First-principles data

Task: estimate the one-shot HSE06 on r2SCAN+rVV10 orbitals and geometries result for a polar o-phase (Pca21) HfO2 (011) film with 8 layers of metal ions and vacuum on both sides (37 Å² surface cell with 1 × (3 O removed, 2 N substituted in) on each side, polar along [001]) (remark: not checked against measurements; the bare film is only metastable).
Answer: shift in bulk-based ionization potential from the bare-slab value (averaged over both surfaces) 0.49 eV